Pt thermal ALD on Pt(111) with PtF6 as the precursor and CH3OH as the co-reactant, doses: 10 Pa for 2 s then 100 Pa for 10 s, with 5 s purges by a mean-field microkinetic model on r2SCAN+rVV10//rev-vdW-DF2 (worse than guessing on published processes) (remark: this model missed its lab check; depends on steps whose barriers are unknown; no growth of Pt, with solid PtF4 favoured; that may be false, as this functional puts deposition too far uphill) → net per-cycle Pt growth at 100 °C 0.00 atoms/nm²